{"formula": "Gd4Se3Sn", "sg": "#139", "xc": "r²SCAN+rVV10", "DOS at the Fermi level (SOC included) [per eV per atom]": 0.39}
{"formula": "Nb3Ta4Zn", "sg": "#123", "xc": "r2SCAN", "DOS at the Fermi level (SOC included) [per eV per atom]": 1.11, "cohesive energy including spin-orbit coupling [eV/atom]": 6.32}
{"formula": "Co4Ni8Pt", "sg": "#12", "xc": "r2SCAN", "DOS at the Fermi level (SOC included) [per eV per atom]": 0.97, "cohesive energy including spin-orbit coupling [eV/atom]": 4.64}
{"formula": "BiS3Ti", "sg": "#62", "xc": "r²SCAN+rVV10", "DOS at the Fermi level (SOC included) [per eV per atom]": 0.24}
{"formula": "Fe2O7Yb2", "sg": "#227", "xc": "r²SCAN+U", "DOS at the Fermi level (SOC included) [per eV per atom]": 0.35}
{"formula": "BiLa4Te3", "sg": "#166", "xc": "r²SCAN+rVV10", "DOS at the Fermi level (SOC included) [per eV per atom]": 0.59}
{"formula": "Ba2MnSbSe5", "sg": "#36", "xc": "r²SCAN+rVV10", "DOS at the Fermi level (SOC included) [per eV per atom]": 0.40}
{"formula": "As3La8NTe4", "sg": "#166", "xc": "r²SCAN+rVV10", "DOS at the Fermi level (SOC included) [per eV per atom]": 0.41}
{"formula": "Fe2Yb", "sg": "#194", "xc": "r2SCAN", "DOS at the Fermi level (SOC included) [per eV per atom]": 1.71}
{"formula": "BaLaPt2", "sg": "#166", "xc": "r2SCAN", "DOS at the Fermi level (SOC included) [per eV per atom]": 0.52}
{"formula": "Au5GaIn2", "sg": "#1", "xc": "r2SCAN", "DOS at the Fermi level (SOC included) [per eV per atom]": 0.33}
{"formula": "P4Ru6U", "sg": "#187", "xc": "r2SCAN", "DOS at the Fermi level (SOC included) [per eV per atom]": 0.64}
{"formula": "BaYPt10", "sg": "Pmmm", "xc": "r2SCAN", "DOS at the Fermi level (SOC included) [per eV per atom]": 0.65}
{"formula": "AgGa2Ir2MnTi2", "sg": "#115", "xc": "r2SCAN", "DOS at the Fermi level (SOC included) [per eV per atom]": 0.51}
{"formula": "AgSb2Te4", "sg": "#166", "xc": "r²SCAN+rVV10", "DOS at the Fermi level (SOC included) [per eV per atom]": 0.43}
{"formula": "CRuSc2Sn", "sg": "#123", "xc": "r2SCAN", "DOS at the Fermi level (SOC included) [per eV per atom]": 0.51}
{"formula": "AgAuBaGa2", "sg": "#44", "xc": "r2SCAN", "DOS at the Fermi level (SOC included) [per eV per atom]": 0.35}
{"formula": "Na3SrEu2Sb3", "sg": "Amm2", "xc": "r²SCAN+rVV10", "DOS at the Fermi level (SOC included) [per eV per atom]": 0.08}
{"formula": "Pt3CuGa", "sg": "C2/c", "xc": "r2SCAN", "DOS at the Fermi level (SOC included) [per eV per atom]": 0.44}
{"formula": "AlAuTa", "sg": "#129", "xc": "r2SCAN", "DOS at the Fermi level (SOC included) [per eV per atom]": 0.43}
{"formula": "Ba3PtSr", "sg": "#12", "xc": "r²SCAN+rVV10", "DOS at the Fermi level (SOC included) [per eV per atom]": 0.65}
{"formula": "Sc2SbSe", "sg": "P-6m2", "xc": "r2SCAN", "DOS at the Fermi level (SOC included) [per eV per atom]": 0.45}
{"formula": "N6NpPa5", "sg": "#12", "xc": "r2SCAN", "DOS at the Fermi level (SOC included) [per eV per atom]": 0.61}
{"formula": "Sc2HfAs3", "sg": "I4/mmm", "xc": "r2SCAN", "DOS at the Fermi level (SOC included) [per eV per atom]": 0.26}
{"formula": "AuIn2Na3", "sg": "#227", "xc": "r2SCAN", "DOS at the Fermi level (SOC included) [per eV per atom]": 0.43}
{"formula": "CrRu3Ta4", "sg": "#123", "xc": "r2SCAN", "DOS at the Fermi level (SOC included) [per eV per atom]": 0.73, "cohesive energy including spin-orbit coupling [eV/atom]": 6.80}
{"formula": "La2SbP", "sg": "P4/mmm", "xc": "r²SCAN+rVV10", "DOS at the Fermi level (SOC included) [per eV per atom]": 0.04}
{"formula": "Ti7Te12", "sg": "P-1", "xc": "r²SCAN+rVV10", "DOS at the Fermi level (SOC included) [per eV per atom]": 0.47}
{"formula": "Sb2Ta3V3", "sg": "#155", "xc": "r2SCAN", "DOS at the Fermi level (SOC included) [per eV per atom]": 0.38}
{"formula": "Au3Ca2Pd", "sg": "#25", "xc": "r2SCAN", "DOS at the Fermi level (SOC included) [per eV per atom]": 0.33}
{"formula": "Ba3Pd2Sn2", "sg": "Pbcm", "xc": "r2SCAN", "DOS at the Fermi level (SOC included) [per eV per atom]": 0.41}
{"formula": "Ac2BiHO", "sg": "#119", "xc": "r2SCAN", "DOS at the Fermi level (SOC included) [per eV per atom]": 0.07}